According to HSE, TiTaAl₄ (space group I4̄m2) has a mean density of states in a window of roughly ±0.4 eV centred on EF of 0.383 states/eV per atom.
According to r²SCAN, Pd₅Cu₅B₂ (space group F4̄3m) has a mean density of states in a window of roughly ±0.4 eV centred on EF of 0.297 states/eV per atom.
According to TASK, CaCu₆O₈ (space group Fm3̄m) has a mean density of states in a window of roughly ±0.4 eV centred on EF of 0.463 states/eV per atom.
At the r²SCAN level, a neutral missing tantalum atom in Sc₂TaRh₉ (space group P4/mmm) (simulation box of 48 atoms) shows a mean density of states in a window of roughly ±0.4 eV centred on EF of 0.881 states/eV per atom.